Computed values

At the PET-MAD-S 1.6 (machine-learned potential) level, tungsten trisulphide (WS3) (space group #191) shows an average volume per atom of 27 Å³/atom. At the DFT-LDA level, Mo2S3Te (space group C2/m) (remark: doubtful) shows an electron effective mass of 0.85 m_0. At the GGA-PBEsol level, the (001) surface of Ti3Cr2N5 (space group #71) (t_film = 21.9 Å) shows a net spin moment of 0.4 Bohr magnetons per atom. At the DFT-LDA level, CaHfNi2 (space group #123) shows a D(E) averaged from about 0.4 eV below to about 0.4 eV above E_F of 0.632 states/eV per atom. According to r2SCAN+SOC, a neutral Ta-on-Zr antisite (site 1 of 2) in a sheet of Zr2TaSnSe8 (supercell of 36 atoms) has a D(E) averaged from about 0.4 eV below to about 0.4 eV above E_F of 0.212 states/eV per atom. At the BEEF-vdW level, Bi substituting for Sn (next to 3 Ag and 6 Lu) in LuAgSn (space group P31m) (1 in 9) (remark: doubtful: it includes the strain energy of another functional's geometry) shows a substitutional energy of 0.6 eV. According to OFR2, a slab model of the (001) surface of ZnInGa (≈12-Å-thick layer with the outermost Ga substituted by Al, indices in the ordered crystal's lattice basis) (remark: doubtful) has an electron work function of 3.7 eV. According to HSE, the (010) surface of Sr2PbSnO6 (space group #14) (t_film = 5.9 Å) has a specific surface energy of 0.9 J/m². According to GGA-PBEsol, Sc6TeSe (space group #38) has a K_0 of 73 GPa. According to HSE, a neutral N vacancy (next to 3 In, 1 Sc and 2 Y) in Y2Sc3In3N8 (space group Cmm2) (32-atom cell) has a computed max. energy gap near E_F of 1.411 eV and a computed electronic gap between occupied and empty levels of 0.000 eV. At the r²SCAN level, the (010) surface of Pb3SeTe2 (space group #59) (t_film = 12.7 Å) shows a VBM depth below vacuum of 4.7 eV. At the r2SCAN+rVV10 level, LaScAl2 (space group Fm-3m) shows a D(E) averaged from about 0.4 eV below to about 0.4 eV above E_F of 0.441 states/eV per atom. At the r²SCAN level, the (11-20) surface of SrCuBi (space group P-6m2) (4.5 Å film) shows a computed minimum vertical band gap of 0.343 eV. According to vdW-DF3-opt1, a Br atom occupying a S lattice site in HfSTe (space group #11) (1 out of 8) (remark: doubtful: it includes the strain energy of another functional's geometry) has a substitutional energy of 0.4 eV. According to r²SCAN, CaLa2Cu3 (space group #123) has a D(E) averaged from about 0.4 eV below to about 0.4 eV above E_F of 0.775 states/eV per atom. At the HSE06+D3 level, a nanosheet of ZrTiS4 (space group #10) (1-layer-thick film) shows an EA of 5.5 eV. According to MGGAC, the (110) surface of D03 Ta3W (space group #225) (t_film = 6.9 Å) has a D(E) averaged from about 0.2 eV below to about 0.2 eV above E_F of 1.136 states/eV per atom. At the r2SCAN+SOC level, a Sc atom occupying a Nb lattice site (site 2 of 2) in niobium(IV) selenide (NbSe2) (space group #194) (1 out of 12) (remark: doubtful: it includes the strain energy of another functional's geometry) shows a substitutional energy of -0.8 eV. At the HSE level, an Al atom occupying a Hg lattice site (site 2 of 2) in MgCdHgS3 (space group #156) (1 out of 6) (remark: doubtful: the k-mesh, or the interpolation on it, may be too coarse) shows a computed max. energy gap near E_F of 0.865 eV, a M_tot per cell of 0.000 μ_B and a maximum spin magnetic moment on a single atom of 0.000 μ_B. According to HSE, the (101) surface of CdCoOS (space group #129) (t_film = 10.2 Å) has a VBM depth below vacuum of 5.8 eV. At the GGA-PBEsol level, CsSnSb (space group #12) shows an average volume per atom of 39 Å³/atom. At the HSE level, Ag6BiSbS4Se4 (space group #1) shows a computed energy gap of 0.1 eV. At the r2SCAN+rVV10 level, pyrochlore Sc2Mn2O7 shows a computed max. energy gap near E_F of 2.116 eV and a computed electronic gap between occupied and empty levels of 2.116 eV. According to HSE, ScAgCuIn (space group #216) has a D(E) averaged from about 0.4 eV below to about 0.4 eV above E_F of 0.278 states/eV per atom. At the GGA-PBEsol level, the (11-20) surface of CuIrS2 (space group #166) (t_film = 7.1 Å) shows a computed minimum vertical band gap of 0.300 eV. According to MS-PBEl, the (010) surface of La5FeAg2 (space group #55) (t_film = 12.2 Å) (remark: doubtful: it includes the strain energy of another functional's geometry) has a specific surface energy of 0.6 J/m². According to GGA-PBEsol, IrPb (space group #63) has a D(E) averaged from about 0.4 eV below to about 0.4 eV above E_F of 0.592 states/eV per atom. According to r²SCAN, the (10-10) surface of Zr2MoB6 (space group #191) (t_film = 13.9 Å) has a specific surface energy of 2.7 J/m². According to HISS, the (100) surface of TaNb6 (space group #139) (t_film = 8.2 Å) has a computed energy gap of 0.0 eV. According to r2SCAN+rVV10, a sheet of Ni5GaSe2 (space group I4/mmm) (1 layer) has a D(E) averaged from about 0.2 eV below to about 0.2 eV above E_F of 0.468 states/eV per atom. According to GGA-PBEsol, TmPt3 (space group #221) has a computed energy gap of 0.0 eV. According to r²SCAN, a Cd atom occupying a Co lattice site in cubic Laves phase TiCo2 (1 out of 16) has a D(E) averaged from about 0.4 eV below to about 0.4 eV above E_F of 1.062 states/eV per atom and a spin polarisation in the vicinity of the Fermi level of -32.30 %.